DFT results

a fit to the RPA's screening (on r2SCAN's bands) gives MgBe3O4 (space group No. 31) an inverse screening length μ of 1.49 Å⁻¹.
r2SCAN+rVV10 predicts that NaInSnP2 (space group No. 160) (temperature: 300) has a c-axis κ_lat at 300 K from first-principles Boltzmann transport (r²SCAN) of 1.88 W/(m·K).
Boltzmann equation in PET-MAD, on a structure that the potential relaxed and DFT didn't gives Mg2ScNbO6 (space group R3) (temperature: 300) a four-phonon scattering fraction for heat-carrying phonons at 300 K (BTE, MLIP) of 4.0 %, a phonon MFP at 50% of cumulative κ_L at 300 K from the Boltzmann transport equation with an MLIP of 34.1 nm, an aa component of the lattice thermal conductivity tensor at 300 K (phonon Boltzmann equation, ML interatomic potential) of 7.16 W/(m·K), a bb component of the lattice thermal conductivity tensor at 300 K (BTE with MLIP force constants) of 7.16 W/(m·K) and a lattice thermal conductivity along the c axis at 300 K (BTE, MLIP) of 6.68 W/(m·K).
DFT (r2SCAN) gives LiMgAg6 (space group No. 225) a density of 8.27 g/cm³, an E_hull (compound itself excluded from the hull) of 7 meV atom⁻¹, a cohesive energy of the solid of 2.68 eV atom⁻¹ and a DOS at E_F of 0.31 per eV per atom.
DFT (r2SCAN) predicts that the Ta5W2Mo2B2 (131) surface (space group No. 65) has a surface energy γ of 3.31 J/m2.
HSE06 with spin-orbit coupling where it matters gives SrPbSe2 (space group I41/amd) (carriers: both) an electron effective mass m* of 0.28 m_e.
hybrid DFT (HSE06) gives KNa5AlAs3 (space group P-1) (temperature: 300) a κ_L along c at 300 K (HSE06, phonon BTE) of 0.52 W/(m·K).
DFT (r2SCAN) gives Zr5N4 (space group No. 87) a shear modulus G of 114 GPa and a Young's modulus of 291 GPa.
Measurements on Sb2O4 (phase not stated) find a formation enthalpy of -209 kcal/mol. DFT (r2SCAN) gives SbO2 (space group No. 136) a ΔE_f of -1.21 eV atom⁻¹.
Boltzmann equation in r2SCAN gives Li2BeGeS4 (space group No. 7) (temperature: 300) a r2SCAN direction-averaged lattice thermal conductivity κ_L at 300 K of 12.1 W/(m·K), a lattice contribution to the thermal conductivity along the least conducting axis at 300 K, calculated by solving the BTE with the r²SCAN functional of 11.79 W/(m·K), a ratio of κ_L in the most conductive direction to that in the least conductive at 300 K (Boltzmann transport, r²SCAN) of 1.06, a mean relative phonon linewidth at 300 K (BTE, r2SCAN) of 0.92 % and a r2SCAN BTE coherent share of κ_lat at 300 K of 1.14 %.
Measurements on NaF (Fm-3m) find a bulk modulus of 48.3 GPa (rock salt, single crystal, 298 K, adiabatic, from single-crystal elastic constants, ultrasonic pulse). r2SCAN, Reuss's bound at 300 K predicts that rock-salt NaF (space group Fm-3m) has a bulk modulus (Reuss bound) at 300 K calculated with r²SCAN of 47.5 GPa.
r2SCAN+rVV10 predicts that the Tl2W3Te7I6 (21-30) surface (space group No. 157) (remark: perhaps lowered by a distortion) has a surface energy γ of 0.17 J/m2.